TASK on r²SCAN geometries predicts that bulk ZnSe (F-43m) in which P substitutes for 6.25% of the Se (N_P = 1.4×10²¹ cm⁻³) (periodic array of neutral dopants, at the undoped r2SCAN lattice, no spin-orbit coupling) (remark: not checked against measurements) has a spectral weight of the unfolded band at the Fermi surface of 69 %, a P character of the band at the Fermi surface of 16 % and a wavefunction weight of the undoped band on the replaced atom at k<sub>F</sub> of 4.8 %.

r²SCAN on r²SCAN+rVV10 geometries predicts that Mo-site-doped 2H-MoTe<sub>2</sub> (P63/mmc) with an atomic ratio V/(Mo + V) of 3.12% (4.1×10²⁰ cm⁻³) (bulk layered crystal, periodic array of neutral dopants, at the undoped r2SCAN+rVV10 lattice, no spin-orbit coupling) (remark: not checked against measurements) has a spectral weight of the unfolded band at the Fermi surface of 63 %, a V character of the band at the Fermi surface of 11 % and a wavefunction weight of the undoped band on the replaced atom at k<sub>F</sub> of 2.4 %.

LAK on r²SCAN geometries gives BAs (F-43m) with Mg on 1.56% of the B sites (5.7×10²⁰ cm⁻³) (periodic array of neutral dopants, at the undoped r2SCAN lattice, no spin-orbit coupling) (remark: not checked against measurements) a spectral weight of the unfolded band at the Fermi surface of 59 %, a Mg character of the band at the Fermi surface of 2.7 % and a wavefunction weight of the undoped band on the replaced atom at k<sub>F</sub> of 0.7 %.